Computed values

At the r2SCAN with a full core hole level, an O atom (neighbours Ga at 1.85 Å (which has 4 O), Zn at 2.03 Å (4 O), Zn at 2.04 Å (4 O), Zn at 2.07 Å (5 O)) in amorphous Ga-Zn oxide (Ga:Zn = 1:1) (defect-free, quenched sample 8, 1 eV broadening, energy scale calibrated to ZnO's measured peak) (remark: not checked against measurements; a learned potential made the glass) shows a peak cross-section of the O K-edge absorption (1st of 2 peaks) of 1.26 Mb and a peak cross-section of the O K-edge absorption (2nd of 2 peaks) of 0.53 Mb. According to PBEsol ΔSCF on r2SCAN+rVV10 geometries, a C atom (in C9H17N2Zr; bonded to H, 2 C and Zr; one of 5 alike) of the adsorbed product of the step O-H* + ZrCp(NMe2)3 → O-Zr(C5H5)(NMe2)2* + HNMe2 on hydroxylated monoclinic HfO2(-111), with 2.3 terminal OH and 2.3 bridging OH per nm² (coverage 0.76 per nm²) (remark: its lab check passed, but had no case like this; the product may have lower forms) has a core-level C 1s binding energy (from the vacuum level of the adsorbate-free surface, calibrated to one measured line) of 289.68 eV. According to LDA, BaTiO3 perovskite, Ba site shared with 1 Bi and 1 K per 8 formula units (lowest-energy configuration found, zero stress, space group P4mm, pseudocubic axes with a ≤ b ≤ c) (remark: the same calculation in PBEsol on the r2SCAN+rVV10 structure missed its lab check; functionals give different space groups) has an optical permittivity along a of 6.47, an optical permittivity along b of 6.47 and an optical permittivity along c of 5.88. According to PBE0-D3(BJ)//ωB97X-D3(BJ), the product complex for the gas-phase protonolysis reaction Si(OCH3)2(OH)2 + H2O → Si(OCH3)(OH)3 + CH3OH (in the singlet electronic state) (remark: not checked against measurements) has an enthalpy at 298 K relative to the separated reactants of -32.6 kJ/mol. At the transition-state theory on HSE06-D3(BJ)//r2SCAN+rVV10 level, the reaction (O)2Si(OEt)2* + H2O → (O)2Si(OH)(OEt)* + EtOH (co-reactant's ligand exchange; following O-H* + Si(OEt)4 → O-Si(OEt)3* + EtOH and then O-H* + O-Si(OEt)3* → (O)2Si(OEt)2* + EtOH; the grafted Si is bonded to two O of the surface) on amorphous SiO2 with 4.1 OH per nm² (1.45 nm² cell) (remark: r2SCAN+rVV10 missed its lab check on barriers; one patch of a glass that a learned potential made) shows a log10 of the rate constant of crossing the barrier in s⁻¹ (from the adsorbed state, 300 °C) of 0.1 and a log10 of the rate constant of crossing the barrier in s⁻¹ (from the adsorbed state, 400 °C) of 1.5. At the PBEsol ΔSCF on HSE06 geometries level, a Zn atom (bonded to 4 O at 1.98 to 2.22 Å; 2.5 Å from the defect's centre; 1.2 Å into the amorphous Al2O3 from the interface) at N on O's site with added H (charge +5; spin moment 1 μB; 1.1 Å into the amorphous InGaZn4O7 from the interface) in a stack of amorphous Al2O3 on amorphous InGaZn4O7 (remark: atoms' shifts narrowly missed their lab check; one small model of the interface; includes a wider rearrangement of the stack; atoms move off their sites) shows an initial-state part of the Zn 2p shift (relative to the same atom without the defect) of 1.80 eV and a final-state (screening) part of the Zn 2p shift (relative to the same atom without the defect) of 0.09 eV. At the r2SCAN+rVV10//rev-vdW-DF2 level, the formation of solid ZrSi2 from ZrI4(g), 2 SiHCl3(g) and 4 H2(g) with release of 6 HCl(g) and 4 HI(g) (remark: this method missed its lab check, putting depositions too far uphill) shows an electronic reaction energy of 8.12 eV, a reaction free energy with each gas at 1 bar (200 °C) of 6.00 eV, a reaction free energy with each gas at 1 bar (300 °C) of 5.59 eV and a reaction free energy with each gas at 1 bar (400 °C) of 5.19 eV. According to RPBE//rev-vdW-DF2, reaction of adsorbed hfac with adsorbed O to give CF3C(O)CC(CF3)O* and OH* on Rh(100) (hfac: hexafluoroacetylacetonate) (remark: the barrier may be too low, as DFT didn't follow the whole path) has an activation barrier from the separately adsorbed reactants of 1.19 eV. At the r2SCAN+rVV10 level, a parallel-plate capacitor of wurtzite-type Al0.67Sc0.33N(0001) with both Mo(110) plates grounded (8 cation planes thick, ordered alloy with zigzag chains of the rarer cation, bcc Mo strained to fit the film, abrupt single-domain model, with Al in place of the metal of the electrode's first plane at its top interface) (remark: not checked against measurements; an electrode reconstructed) shows a difference between the polarities in the two interfaces' mean electron barrier (polarized up minus down) of 0.11 eV, an energy difference between the polarities (polarized up minus down) of 0.07 J/m² and a voltage on the top electrode that makes both polarities equally stable (to first order) of -0.03 V. According to optB86b-vdW on r2SCAN geometries, diffusion of interstitial Li in cubic Ta (No. 229) (remark: not checked against measurements) has a solution energy at the highest saddle (against bulk Li) of 4.14 eV. At the harmonic transition-state theory on RPBE//rev-vdW-DF2 level, the reaction NH3* + F* → NH2* + HF* on Al-terminated D023-ZrAl3(110) (remark: a lower minimum lies just before the saddle) shows a log10 of the forward rate constant in s⁻¹ (200 °C, per site at unit coverages) of -3.4, a log10 of the forward rate constant in s⁻¹ (300 °C, per site at unit coverages) of -0.6 and a log10 of the forward rate constant in s⁻¹ (400 °C, per site at unit coverages) of 1.3. At the rev-vdW-DF2 level, H-precovered Ir(211) (9.1 H per nm²) with adsorbed H2 (slab cell with a surface area of 1.09 nm²) (remark: this method missed its lab check on clean surfaces; an adsorbed state may be short-lived; it may split as it lands) shows a change in adsorption energy from the clean surface (positive if weaker) of -0.01 eV. According to DD-r2SCAN, Al-site Co in α-Al2O3 (No. 167) (μ_tot(q = +1) = 1 μB, μ_tot(q = 0) = 0 μB) (remark: a lower electronic state was found; such values missed their lab check) has a vertical emission energy if radiative (electron capture at charge +1) of 7.41 eV, a vertical photoionization energy (electron release from charge 0) of 9.29 eV, a vertical emission energy if radiative (hole capture at charge 0) of 0.86 eV and a vertical photoionization energy (hole release from charge +1) of 2.73 eV. At the r2SCAN ΔSCF on r2SCAN+rVV10 geometries level, a C atom (bonded to O and 2 C) of intact adsorbed phenol on pristine RuAl (110) facet (adsorption density 1.00 nm⁻²) (remark: not checked against measurements) shows a core-level C 1s binding-energy shift (relative to C bonded to O and 2 C in gaseous phenol, after adding the adsorbate-free surface's work function) of -1.48 eV, an initial-state part of the C 1s shift (relative to C bonded to O and 2 C in gaseous phenol, after adding the adsorbate-free surface's work function) of 1.78 eV and a final-state (screening) part of the C 1s shift (relative to C bonded to O and 2 C in gaseous phenol, after adding the adsorbate-free surface's work function) of -3.26 eV. At the HSE06 level, Ge on Al's site next to Sc on Al's site in wurtzite AlN (P63mc) (charge 0, spin 1/2, about C1 symmetry, nucleus: N with 3 Al at 1.88 to 1.92 Å and 1 Ge at 1.93 Å, 1.93 Å from the atom with the most spin) (remark: this charge is never the stable one) shows a net p spin on the atom (in its PAW sphere) of 0.059 electrons. At the HSE06 ΔSCF on r2SCAN+rVV10 geometries level, a Cl atom (bonded to Ta, and to Ga of the surface; one of 4 alike) of intact adsorbed TaCl5 on pristine GaN (10-10) facet (adsorption density 1.01 nm⁻²) (remark: not checked against measurements; partly dissociated, with a bond stretched by over 18%) shows a core-level Cl 2p3/2 binding-energy shift (relative to Cl bonded to Ta in gaseous TaCl5, a mean over 5 such atoms) of -1.96 eV.